Rb2CdF2Cl2 [I4/mmm] (at 6 GPa) was studied in HSE (remark: without LO-TO splitting), where its highest optical phonon frequency at Γ equals 405 cm⁻¹. InGa2Al3As4Sb2 [Cm, monoclinic] (under uniaxial strain of +3% in the [100] direction, other dimensions fixed) was studied in PET-OMAD-S (machine-learned potential) (remark: without LO-TO splitting), where its highest optical phonon frequency at Γ equals 333 cm⁻¹. Within PET-OMAD-S (machine-learned potential), Cs2K2Mg4SbAs3 [I4mm, tetragonal] ((001) in-plane biaxial strain of -1.5%) (remark: without LO-TO splitting) is found to have a highest optical phonon frequency at Γ of 310 cm⁻¹. 9R perovskite BaSiO3 (-4.5% strain applied along the [1-100] axis) was studied in r²SCAN (remark: without LO-TO splitting), where its highest optical phonon frequency at Γ equals 822 cm⁻¹. Within r²SCAN, D022 TaPd3 [I4/mmm] (+3.6% uniaxial strain along [100]) (remark: without LO-TO splitting) is found to have a highest optical phonon frequency at Γ of 208 cm⁻¹. BiHBr2 [P63/mmc] (on the lattice of YHBr2) was studied in HSE06+D3 (remark: without LO-TO splitting), where its highest optical phonon frequency at Γ equals 790 cm⁻¹. SnSi7 [Cmm2] was studied in r²SCAN (remark: without LO-TO splitting), where its highest optical phonon frequency at Γ equals 519 cm⁻¹. Ti3TaC [Pm-3m, cubic] was studied in GGA-PBEsol (remark: without LO-TO splitting), where its highest optical phonon frequency at Γ equals 621 cm⁻¹. Within GGA-PBEsol, Cd5Zn [P-6m2] (remark: without LO-TO splitting) is found to have a highest optical phonon frequency at Γ of 145 cm⁻¹. Within GGA-PBEsol, TaWMo4 [Cmmm, orthorhombic] ((010) in-plane biaxial strain of -2%) (remark: without LO-TO splitting) is found to have a highest optical phonon frequency at Γ of 286 cm⁻¹. Within r²SCAN, CuIn2AsSe2 [I-4m2] (-1.5% biaxial strain in the (001) plane) (remark: without LO-TO splitting) is found to have a highest optical phonon frequency at Γ of 227 cm⁻¹. ZnAg3 [Pm-3m] was studied in HSEsol (remark: without LO-TO splitting), where its highest optical phonon frequency at Γ equals 175 cm⁻¹. Within r²SCAN, MgMn2P2 [P-3m1, trigonal] (remark: doubtful; without LO-TO splitting) is found to have a highest optical phonon frequency at Γ of 361 cm⁻¹. Ag2LaAs2 [P-3m1, trigonal] was studied in SevenNet-l3i5 (machine-learned potential) (remark: without LO-TO splitting), where its highest optical phonon frequency at Γ equals 157 cm⁻¹. montroydite (HgO) ((001) in-plane biaxial strain of +2%) was studied in r²SCAN+D3(BJ) (remark: without LO-TO splitting), where its highest optical phonon frequency at Γ equals 600 cm⁻¹. Within r²SCAN, Ga2AlN3 [I-4m2, tetragonal] (5 GPa) (remark: without LO-TO splitting) is found to have a highest optical phonon frequency at Γ of 775 cm⁻¹. Within MACE-MPA-0 (machine-learned potential), TaNi2Ag [P4/mmm] (remark: without LO-TO splitting) is found to have a highest optical phonon frequency at Γ of 176 cm⁻¹. CaLaRuCu [Amm2] was studied in HSE (remark: without LO-TO splitting), where its highest optical phonon frequency at Γ equals 192 cm⁻¹. Y5InN6 [P2/m, monoclinic] was studied in PET-OMat-S (machine-learned potential) (remark: without LO-TO splitting), where its highest optical phonon frequency at Γ equals 551 cm⁻¹. Within BEEF-vdW, Ba2SeH2 [P-3m1] (remark: without LO-TO splitting) is found to have a highest optical phonon frequency at Γ of 733 cm⁻¹. Hg2STe [P3m1] was studied in r²SCAN (remark: without LO-TO splitting), where its highest optical phonon frequency at Γ equals 234 cm⁻¹. Ga2BAs2Sb [Imm2] was studied in r²SCAN (remark: without LO-TO splitting), where its highest optical phonon frequency at Γ equals 589 cm⁻¹. Within PET-OMAD-S (machine-learned potential), InGaSb2 [P3m1] (remark: without LO-TO splitting) is found to have a highest optical phonon frequency at Γ of 197 cm⁻¹. Ni6InSb [P-6m2, hexagonal] was studied in vdW-DF2 (remark: without LO-TO splitting), where its highest optical phonon frequency at Γ equals 217 cm⁻¹. Within GGA-PBEsol, BaMgIn3 [I-4m2] (+0.5% biaxial strain in the (001) plane) (remark: without LO-TO splitting) is found to have a highest optical phonon frequency at Γ of 195 cm⁻¹. Within GGA-PBEsol, InAl3N3As [Pm] (at 4 GPa) (remark: without LO-TO splitting) is found to have a highest optical phonon frequency at Γ of 727 cm⁻¹. Within r²SCAN, PtTe2 [P-3m1] (-2.4% biaxial strain in the (0001) plane) (remark: without LO-TO splitting) is found to have a highest optical phonon frequency at Γ of 178 cm⁻¹. AuCoPd2As2 [P-4m2, tetragonal] was studied in PET-OMat-S (machine-learned potential) (remark: without LO-TO splitting), where its highest optical phonon frequency at Γ equals 230 cm⁻¹. Within MACE-MPA-0 (machine-learned potential), Ti4Fe [I4/m, tetragonal] ((001) in-plane biaxial strain of +0.8%) (remark: without LO-TO splitting) is found to have a highest optical phonon frequency at Γ of 224 cm⁻¹. Within GGA-PBEsol, NaLa2TaO6 [P21/c] (+3% uniaxial strain along [100], other dimensions held) (remark: without LO-TO splitting) is found to have a highest optical phonon frequency at Γ of 712 cm⁻¹. Within GGA-PBEsol, Mo3AlGa2Sb3 [Fmm2, orthorhombic] (remark: without LO-TO splitting) is found to have a highest optical phonon frequency at Γ of 326 cm⁻¹. Ni3AgN [Pm-3m, cubic] ((001) in-plane biaxial strain of -3%) was studied in PET-OMat-S (machine-learned potential) (remark: without LO-TO splitting), where its highest optical phonon frequency at Γ equals 605 cm⁻¹.